DFT results

* F replacing O in amorphous Al2O3 between ruthenium (0001) electrodes, interface #1, 4.3 Å from the electrode's outermost atomic layer, in amorphous Al2O3, CN = 3 (Al), 10.5×10¹³/cm²: HSE06 (remark: one site in one model; another charge is nearly as low; run without spin) electron transfer to the electrode from the defect (QTAIM/Bader), number of electrons 0.49, closest-neighbor bond length of the F atom, to Al 1.850 Å, atoms-in-molecules (AIM) net charge on the fluorine atom -0.92 e